DFT results

Task: estimate the BEEF-vdW on rev-vdW-DF2 geometries result for an ordered monolayer of the carboxylic acid C12H25NO2 (R-COOH → RCOO* + H*, R = 11-aminoundecyl, H* on a surface anion) on clean (-111) surface of monoclinic HfO2 (1-molecule cell, 2.29 molecules/nm²) (remark: not checked against measurements).
Answer: reaction energy per molecule relative to the uncoated surface and gas-phase molecules (negative = favorable) -2.76 eV

Task: estimate the r²SCAN+rVV10 result for the band of the umbrella of CH3 bonded to C (mixed with the wag of CH2 bonded to C and N; 8 modes per cell) at the reacting site after the step O-H* + Hf(NEt2)4 → O-Hf(NEt2)3* + HNEt2 on (101) surface of α-cristobalite SiO2 with 4.9 Q³ silanols/nm² (1.6 nm² supercell) (remark: such values missed their lab check in r2SCAN+rVV10; the product may have lower forms).
Answer: minimum harmonic wavenumber among the band's modes 1368 cm⁻¹ and highest harmonic normal-mode frequency within the band 1384 cm⁻¹